Q: What does LAK on r²SCAN geometries give for a Zn atom (bonded to 4 O; to 6 O without the defect; 2.69 Å from the defect) at an O vacancy (charge 0; the missing O was bonded to 3 Ga and 1 Zn; nearest metals Ga at 1.6 Å, Ga at 1.8 Å, Ga at 2.1 Å, Zn at 2.7 Å and Ga at 3.5 Å) in amorphous Ga-Zn mixed oxide with a molar Ga-to-Zn ratio of 5:1 (remark: such values missed their lab check; a learned potential made the glass)?
A: The ⁶⁷Zn NQCC (C_Q) is -19.0 MHz.

Q: What does LAK on r²SCAN geometries give for a Zn atom (bonded to 4 O; 3.98 Å from the defect) at an O vacancy (charge +2; the missing O was bonded to 3 Ga; nearest metals Ga at 1.9 Å, Ga at 1.9 Å, Ga at 2.1 Å, Ga at 3.2 Å and Zn at 3.5 Å) in amorphous Ga-Zn mixed oxide with a molar Ga-to-Zn ratio of 2:1 (remark: such values missed their lab check; a learned potential made the glass; includes a lasting rearrangement of the glass)?
A: The ⁶⁷Zn NQCC (C_Q) is -12.5 MHz.

Q: What does r²SCAN give for a Zn atom (neighbours O at 1.93, 1.97 and 2.20 Å; H at 1.59 Å; nearest metal Zn at 2.78 Å; 1.59 Å from the defect) at an O vacancy with one H 2.2 Å away (charge -1; as H on metal; the missing O was bonded to 2 In and 1 Zn; the metals nearest to the vacant site are In at 1.6 Å, In at 1.8 Å, Zn at 2.3 Å, In at 3.2 Å and In at 3.3 Å) in amorphous In-Zn oxide (In:Zn = 1:1) (remark: such values missed their lab check; a learned potential made the glass; the structure isn't a minimum in HSE06; it may ionize in a larger cell; metals trap two of the electrons, and in HSE06 such forms are almost never as stable as charge +1)?
A: The ⁶⁷Zn NQCC (C_Q) is 33.4 MHz and the EFG asymmetry parameter η is 0.48.

Task: estimate the HSE06 on r²SCAN geometries result for a Zn atom (bonded to 4 O; 3.92 Å from the defect) at an O vacancy with one H 3.2 Å away (charge -1; as H on metal; the missing O was bonded to 1 In, 1 Ga and 1 Zn; the metals nearest to the vacant site are In at 1.7 Å, In at 2.0 Å, In at 2.3 Å, Zn at 2.3 Å and Zn at 3.7 Å) in amorphous InGaZnO_x (In/Ga/Zn molar ratio 5/1/6) (remark: such values missed their lab check; a learned potential made the glass; the structure isn't a minimum in HSE06; metals trap two of the electrons, and in HSE06 such forms are almost never as stable as charge +1).
Answer: ⁶⁷Zn NQCC (C_Q) -19.2 MHz

Q: What does r²SCAN give for a Zn atom (bonded to 4 O; 2.45 Å from the defect) at interstitial H (charge -1; as a hydroxyl; nearest metals Zn at 2.2 Å, Zn at 2.5 Å, Zn at 2.6 Å, In at 2.8 Å and In at 2.9 Å) in amorphous In-Zn oxide (In:Zn = 1:2) (remark: such values missed their lab check; a learned potential made the glass; it may ionize in a larger cell; metals trap two of the electrons, and in HSE06 such forms are almost never as stable as charge +1)?
A: The ⁶⁷Zn NQCC (C_Q) is -23.3 MHz and the EFG asymmetry parameter η is 0.80.

Q: What does HSE06 on r²SCAN geometries give for a Zn atom (with a share of the trapped electrons; neighbours O at 1.94, 2.11 and 2.26 Å; nearest metal Zn at 2.37 Å; 3.62 Å from the defect) at interstitial H (charge -1; as a hydroxyl; nearest metals Ga at 2.3 Å, Zn at 2.4 Å, Ga at 2.6 Å, Ga at 2.7 Å and Zn at 2.8 Å) in amorphous Ga-Zn mixed oxide with a molar Ga-to-Zn ratio of 1:2 (remark: such values missed their lab check; a learned potential made the glass; it may ionize in a larger cell; metals trap two of the electrons, and in HSE06 such forms are almost never as stable as charge +1)?
A: The ⁶⁷Zn NQCC (C_Q) is -22.4 MHz and the EFG asymmetry parameter η is 0.64.

Task: estimate the LAK on r²SCAN geometries result for a Zn atom (bonded to 4 O; 3.76 Å from the defect) at interstitial H (charge -1; as H on metal; nearest metals Zn at 1.6 Å, Zn at 1.7 Å, Zn at 2.8 Å, Zn at 3.1 Å and Zn at 3.2 Å) in amorphous Ga-Zn oxide (Ga:Zn = 1:5) (remark: such values missed their lab check; a learned potential made the glass; usually not the lowest form at this charge; includes a lasting rearrangement of the glass).
Answer: ⁶⁷Zn NQCC (C_Q) 46.3 MHz

Task: estimate the LAK on r²SCAN geometries result for a Zn atom (bonded to 4 O at 1.95 to 2.05 Å) in amorphous In-Zn mixed oxide with a molar In-to-Zn ratio of 1:5 (defect-free, quenched sample 6) (remark: such values missed their lab check; a learned potential made the glass).
Answer: ⁶⁷Zn NQCC (C_Q) 15.8 MHz